Formula & Space group & Functional & Remark & Result \\
\hline
Tl5IF4 & C2/m & HSE06 hybrid DFT & - & computed minimum vertical gap between the valence and conduction bands 2.55 eV; computed band gap with SOC 2.16 eV; computed SOC-corrected minimum direct gap 2.30 eV \\
La$_{2}$Au$_{4}$Zn$_{3}$In & P$\bar{4}$m2, #115 & r2SCAN meta-GGA & - & density of states at the Fermi level 0.69 per eV per atom \\
Nb$_{6}$Zn$_{7}$ & R$\bar{3}$m, #166 & r2SCAN meta-GGA & metallic, and in good metals electrons carry most of the heat & electronic thermal conductivity from the Wiedemann–Franz law at 300 K 15 W/m-K; K/G 1.63; longitudinal speed of sound 5.92 km s⁻¹; v$_{t}$ 3.44 km s⁻¹; mean acoustic wave velocity 3.81 km s⁻¹; θ$_{D}$ 456 K; theoretical minimum κ$_{L}$ 1.1 W/m-K \\
La$_{2}$IrPt$_{3}$Ga$_{4}$ & P$\bar{4}$m2, #115 & r2SCAN meta-GGA & - & density of states at the Fermi level with spin-orbit coupling 0.57 per eV per atom \\
Co3Ga & P63/mmc & r2SCAN meta-GGA & - & Fermi-level DOS projected onto Co 3d orbitals (per eV per Co atom) 1.41; Fermi-level DOS projected onto Ga 4s orbitals (per eV per Ga atom) 0.045; Fermi-level DOS projected onto Ga 4p orbitals (per eV per Ga atom) 0.24 \\
AgBi$_{6}$S$_{9}$ & C2/m, #12 & r²SCAN+rVV10 & - & Fermi-level DOS projected onto Ag 4d orbitals (per eV per Ag atom) 0.006; Fermi-level DOS projected onto Bi 6s orbitals (per eV per Bi atom) 0.005; Fermi-level DOS projected onto Bi 6p orbitals (per eV per Bi atom) 0.23; Fermi-level DOS projected onto S 3p orbitals (per eV per S atom) 0.040 \\
Sr$_{4}$CaMg$_{5}$ & P4/mmm, #123 & r2SCAN meta-GGA & - & wavelength at the reflectance minimum 690 nm; minimum reflectance of the dip 53 % \\
Ca$_{9}$In$_{4}$N & I4/m, #87 & r2SCAN meta-GGA & - & principal EFG component V$_{zz}$ at the In site 7.88 ×10²¹ V/m²; (V$_{xx}$ − V$_{yy}$)/V$_{zz}$ at the In site 0.36; magnitude of the In quadrupole coupling constant 147 MHz; highest pure quadrupole resonance frequency of indium 24.3 MHz; principal EFG component V$_{zz}$ at the N site 2.54 ×10²¹ V/m²; (V$_{xx}$ − V$_{yy}$)/V$_{zz}$ at the N site 0.00 \\
SrIn$_{6}$Sn$_{4}$ & P$\bar{6}$m2, #187 & r2SCAN meta-GGA & - & unscreened free-electron (Drude) plasma energy 4.55 eV; minimum Drude plasma frequency over polarization directions 4.35 eV; lowest plasmon energy 11.69 eV; plasmonic quality factor −ε$_{1}$/ε$_{2}$ at 633 nm 0.81; α$_{s}$ (opaque sample) 25 %; visible light transmittance of a 10 nm film 14 % \\
MgTi$_{4}$S$_{8}$ & R$\bar{3}$m, #166 & r2SCAN meta-GGA & - & titanium 3d occupation number per atom 2.6; E$_{F}$-referenced center of mass of the occupied Ti 3d partial DOS -3.53 eV; sulfur 3p occupation number per atom 4.7; E$_{F}$-referenced center of mass of the occupied S 3p partial DOS -3.78 eV \\
La$_{3}$CO$_{2}$ & Fddd, #70 & r2SCAN meta-GGA & - & NN La–O separation 2.58 Å; NN La–C separation 2.61 Å \\
Sr$_{4}$Pd$_{3}$Si & Pmm2, #25 & r2SCAN meta-GGA & - & unscreened free-electron (Drude) plasma energy 2.84 eV; minimum Drude plasma frequency over polarization directions 1.43 eV; lowest plasmon energy 6.83 eV; α$_{s}$ (opaque sample) 50 %; visible light transmittance of a 10 nm film 38 %; spectral width of the hyperbolic regime 0.00 eV \\